Simulation summary

## non-crystalline Ga-Zn oxide of metal composition Ga:Zn = 2:1, O atom (neighbours Ga at 1.87 Å (which has 4 O), Ga at 1.89 Å (4 O), Ga at 1.92 Å (5 O)), quenched, defect-free, sample ID 6
LAK ΔSCF on r²SCAN geometries results
remark: not checked against measurements; a learned potential made the glass
oxygen 1s core-level binding energy minus its mean value in the film without defects: 0.50 eV

## HfSiO4 (space group I41/amd), P on Si's site next to a vacancy of Si, charge -3, atom: O with 1 P at 1.54 Å and 2 Hf at 2.19 to 2.40 Å, 1.5 Å from the defect
r²SCAN ΔSCF results
remark: such values missed their lab check
O 1s core-electron binding energy shift (ΔCEBE) relative to the pristine lattice: 0.49 eV
O 1s initial-state CLS vs. defect-free bulk: 0.33 eV
screening contribution to the O 1s binding-energy shift with respect to the pristine crystal: 0.16 eV

## hydroxylated hexagonal La2O3(0001), with 10.0 OH per nm², surface O atom (bonded to H and 3 La; donating an H bond to S; 0.7 Å below the adsorbate-free surface's top heavy atom) beside reacted H2S (split into SH (on La) and H (on O)), coverage 0.83 per nm²
HSE06 ΔSCF on r²SCAN+rVV10 geometries results
remark: its lab check passed, but had no case like this; one of several forms of this termination; the surface is metastable, as it has a lower form; the substrate's O line converged slowly; other products may be lower; a little less sure, as it converged slowly
ΔBE(O 1s) vs. the substrate peak: 2.08 eV

## fluorinated monoclinic HfO2(-111) surface (18.3 F/nm²), O atom (bonded to H and C; donating an H bond to F) of intact adsorbed EtCOOH, adsorbate coverage of 0.76 per nm²
HSE06 ΔSCF on r²SCAN+rVV10 geometries results
remark: not checked against measurements; the surface is metastable, as it has a lower form; a bond of the surface opens
core-level O 1s binding-energy shift (relative to O bonded to H and C in gaseous EtCOOH): 0.46 eV